Simulation summary

At the PBEsol level, LaCuSb2O7Cl (P4/mmm) shows a volume of 14.8 Å³/atom. According to PBE0, La3YLu2O9 (P3m1) (+1% uniaxial strain along [0001]) has a computed smallest direct gap of 6.300 eV. At the PBEsol level, MgNb2S4 (Pnnm) shows a volume of 17.6 Å³/atom. At the MACE-MPA-0 (machine-learned potential) level, InGaAlN3 (I212121) (remark: doubtful: a label or description may not fit the structure that was computed) shows a formation energy of -0.61 eV/atom. At the PBEsol level, PbPtO4 (I41md) (remark: without LO-TO splitting) shows a highest zone-center phonon frequency of 721 cm-1. At the HSE06 level, C6H8Cl2N2Ni (P2/c) shows a mean electron effective mass of 2.07 m_e. According to HSE06, TlLi2BiCl6 (R-3) (at 2 GPa) has a change in volume of -9.526 %. At the PET-OMat-S (machine-learned potential) level, LiIrNiGa (F-43m) shows a bulk modulus of 154 GPa. At the PET-OMAD-S (machine-learned potential) level, In6NSb5 (Pmm2) shows a formation energy of 0.05 eV/atom. According to PET-OMat-S (machine-learned potential), CoIr6Al (P4/mmm) has a formation energy of -0.19 eV/atom. According to r²SCAN, Mg3Cu4Al (I4/mmm) has a lattice constant a of 4.347 Å, a lattice constant c of 12.27 Å, a density of 5.071 g/cm³ and a mean distance to the nearest neighbour of 2.626 Å. According to B1WC, Al2GeS (I-42d) (at 2 GPa) has an onset of strong absorption (10 per μm) of 2.892 eV, a reflectance at 589 nm of 28.54 %, a refractive index at 589 nm of 3.294, an extinction coefficient at 589 nm of 0.001, a refractive index at 193 nm of 1.809 and an extinction coefficient at 193 nm of 2.422. According to PBEsol, LiScHf2O6 (R3) (on the lattice of LiScPb2O6) has an elastic constant C33 of 171.6 GPa, an elastic constant C44 of 76.91 GPa, a Poisson's ratio (Hill average) of 0.206, a longitudinal speed of sound in a polycrystal of 5.534 km/s, a transverse speed of sound in a polycrystal of 3.366 km/s and an elastic Debye temperature of 476.3 K. According to HSE06, ordered Na0.5Li0.5ScS2 (P3m1) (at 4 GPa) has a lattice constant a of 3.643 Å, a lattice constant c of 25.18 Å, a density of 2.846 g/cm³, a mean distance to the nearest neighbour of 2.586 Å, a shortest distance from Sc to its first shell of neighbours of 2.548 Å and a longest distance from Sc to its first shell of neighbours of 2.561 Å. According to AM05, La6As3PSe2 (C2/m) (remark: doubtful: it includes the strain energy of another functional's geometry) has a formation energy of -1.72 eV/atom. At the PET-OMat-S (machine-learned potential) level, GdZrSb (I4/mmm) (at 4 GPa) shows a volume of 24.8 Å³/atom. According to PET-MAD-S 1.6 (machine-learned potential), Ra4SrTe5 (R-3m) has a bulk modulus of 26 GPa. According to WC, ordered Mg0.5Cd0.25Zn0.25O (Pm) (remark: doubtful: it includes the strain energy of another functional's geometry) has a formation energy of -1.93 eV/atom. According to r²SCAN, Ti2W3Ni (C2) (at 8 GPa) has a volume of 14.9 Å³/atom. According to PBEsol, Ba2ZrSnS6 (Pmn21) (remark: doubtful) has a hole mass (harmonic mean over directions) of 0.908 m_e. At the PET-OMat-S (machine-learned potential) level, ZrNbV2N4 (P4/mmm) shows an elastic constant C44 of 100.9 GPa, a Poisson's ratio (Hill average) of 0.269, a longitudinal speed of sound in a polycrystal of 8.069 km/s, a transverse speed of sound in a polycrystal of 4.534 km/s and an elastic Debye temperature of 687.4 K. At the HSE06 level, ordered W0.5Mo0.5S0.5SeTe0.5 (P3m1) (remark: doubtful: it includes the strain energy of another functional's geometry) shows a formation energy of -0.55 eV/atom. At the PET-OMat-S (machine-learned potential) level, Ru4RhNi (P3m1) shows a volume of 13.4 Å³/atom. According to EAM (force field), CoPt3Ni4 (P4/mmm) (remark: without LO-TO splitting) has a highest zone-center phonon frequency of 287 cm-1.